Calculated properties

AgI₂Rb₃ (Immm)
functional: PET-MAD-S 1.6 (machine-learned potential)
remark: without LO-TO splitting
highest zone-center phonon frequency: 82 cm-1

Al₂CuGaLa (I4mm), biaxially strained by +1.5% in the (001) plane
functional: r2SCAN
remark: without LO-TO splitting
highest zone-center phonon frequency: 286 cm-1

In₃O₂ (R-3m)
functional: PBEsol
remark: without LO-TO splitting
highest zone-center phonon frequency: 330 cm-1

InPd₂Ta (P4/mmm)
functional: PBEsol
remark: without LO-TO splitting
highest zone-center phonon frequency: 185 cm-1

Hf₄PtZn (Cmmm)
functional: HSE06
remark: without LO-TO splitting
highest zone-center phonon frequency: 180 cm-1

Ag₂RuZr (I4/mmm)
functional: BEEF-vdW
remark: without LO-TO splitting
highest zone-center phonon frequency: 197 cm-1

Ge₂TaTi₂V (P-4m2), cell parameters taken from Ti₂ZrVGe₂
functional: r2SCAN
remark: without LO-TO splitting
highest zone-center phonon frequency: 292 cm-1

Mg₃Mn₃Se₄Te₂ (P3m1), biaxially strained by +1% in the (0001) plane
functional: CHGNet 0.3.0+D3(BJ) (machine-learned potential)
remark: not the ground state; without LO-TO splitting
highest zone-center phonon frequency: 231 cm-1

GeO₂ (germanium dioxide) (Pna2₁)
functional: PET-MAD-S 1.6 (machine-learned potential)
remark: without LO-TO splitting
highest zone-center phonon frequency: 938 cm-1
lab value: GeO2 (rutile, P42/mnm): highest zone-centre phonon = 870 cm⁻¹ (B2g Raman)

AgGa₃La₂ (Cm)
functional: SevenNet-l3i5 (machine-learned potential)
remark: without LO-TO splitting
highest zone-center phonon frequency: 178 cm-1

Al₂CTe (P-4m2)
functional: PET-OMAD-S (machine-learned potential)
remark: without LO-TO splitting
highest zone-center phonon frequency: 632 cm-1

CdHg₂S₄Zn (I-42m)
functional: optB88-vdW
remark: without LO-TO splitting
highest zone-center phonon frequency: 311 cm-1

W3Te5Se (Cm)
functional: rVV10
remark: without LO-TO splitting
highest zone-center phonon frequency: 243 cm-1

AlB₅N₆ (P3m1)
functional: PBEsol
remark: without LO-TO splitting
highest zone-center phonon frequency: 1246 cm-1

InMg₂N (R-3m)
functional: HSE06
remark: without LO-TO splitting
highest zone-center phonon frequency: 500 cm-1

MgGa₂Se₄ (magnesium gallium selenide) (Fd-3m)
functional: MACE-MPA-0 (machine-learned potential)
remark: without LO-TO splitting
highest zone-center phonon frequency: 259 cm-1